DFT results

orthorhombic ordered W₁.₅Mo₁.₅Al [Pmm2] was studied in DFT-PBEsol, where its electronic density of states near the Fermi level (within about 0.2 eV) equals 0.435 states/eV per atom, its G_Hill equals 140.5 GPa, its E_VRH equals 355.9 GPa, its νH equals 0.267, its polycrystalline longitudinal elastic wave velocity vl equals 5.983 km/s and its transverse acoustic velocity vT in polycrystalline form equals 3.375 km/s.
tetragonal MoRh₂Al₃ [P4/mmm] was studied in DFT (LDA), where its electronic density of states near the Fermi level (within about 0.2 eV) equals 0.693 states/eV per atom.
Within DFT (LDA), rhombohedral InAsO₂ [R3̄m] (on the lattice of InScO2) is found to have an electronic density of states near the Fermi level (within about 0.2 eV) of 0.177 states/eV per atom and a ⟨vF⟩ of 9.257 10⁵ m/s.
tetragonal dihafnium silicide (Hf₂Si) [I4/mcm] (+1.2% biaxial strain in the (001) plane) was studied in HSEsol, where its electronic density of states near the Fermi level (within about 0.2 eV) equals 0.328 states/eV per atom, its total energy per atom referenced to zero strain equals 5.156 meV atom⁻¹ and its average in-plane stress (tensile positive) equals 3.729 GPa.